Calculated properties

* BaLi2AlS4 in I222, no. 23: r²SCAN formation energy from the elements -1.51 eV atom⁻¹
* Cd5HgS4Se2 in P-3m1: HISS (remark: doubtful) calculated band gap 0.57 eV
* NaBeAs in P-6m2, no. 187: LDA formation energy from the elements -0.37 eV atom⁻¹
* AuInAg2 in P4/mmm, no. 123: HSE06 formation energy from the elements -0.03 eV atom⁻¹